DFT results

| compound | symmetry | system | functional | remark | threshold H ion energy for any lasting displacement damage [eV] | threshold He ion energy for any lasting displacement damage [eV] | threshold B ion energy for any lasting displacement damage [eV] | threshold F ion energy for any lasting displacement damage [eV] | threshold Ar ion energy for any lasting displacement damage [eV] | threshold As ion energy for any lasting displacement damage [eV] |
|---|---|---|---|---|---|---|---|---|---|---|
| cubic AlAs (aluminum arsenide) | F-43m | recoil event initiated on the aluminum sublattice, bonded to 4 As, 144-atom cell at 0 K, kicked along [-1 0.15 0.55], 46° from pointing at a bonded neighbour, on a line that passes 1.1 Å from the As atom 4.6 Å ahead | r²SCAN molecular dynamics | not checked against measurements; from the kinematics of one head-on collision with a free atom | 205 | 63.1 | 34.8 | 29.3 | 29.5 | 36.5 |